Simulation summary

| compound | system | functional | remark | result |
|---|---|---|---|---|
| chlorinated monoclinic HfO2(-111) surface with 2.3 terminal and 6.9 bridging Cl atoms per nm² | reaction Cl* + Hf(NMe2)4 → NMe2* + HfCl(NMe2)3 (Hf(NMe2)4 = tetrakis(dimethylamido)hafnium), supercell area of 1.31 nm² | rev-vdW-DF2//r²SCAN+rVV10 | not checked against measurements; includes the strain of a crowded layer | ΔE, separated reactants → adsorbed products -0.61 eV; reaction energy including product desorption, relative to the separated reactants -0.06 eV; energy required to desorb the gaseous product 0.55 eV |
| methyl-functionalized amorphous SiO2 (model of SiOCH) with 2.8 Si-CH3/nm² and 1.4 OH/nm² | reaction O-[C3H9Si]* + Cu(hfac)2 → O-Cu(hfac)* + [C3H9Si]hfac (Cu(hfac)2 = bis(hexafluoroacetylacetonato)copper) at a full inhibitor layer of (dimethylamino)trimethylsilane (bound by SiMe3(NMe2) + H* → SiC3H9* + C2H7N; 0.7 per nm²), supercell area of 1.45 nm² | ωB97M-V//r²SCAN+rVV10 | not checked against measurements; one patch of a glass that a learned potential made; the slab may have a lower form | ΔE, separated reactants → adsorbed products 0.09 eV; reaction energy including product desorption, relative to the separated reactants 1.19 eV |
| clean (100) surface of TiN | reaction EtI → C2H4I* + H* (by C-H scission, with the H going to the surface's N; EtI = iodoethane), supercell area of 1.16 nm² | rev-vdW-DF2//r²SCAN+rVV10 | not checked against measurements | ΔE, separated reactants → adsorbed products 0.33 eV |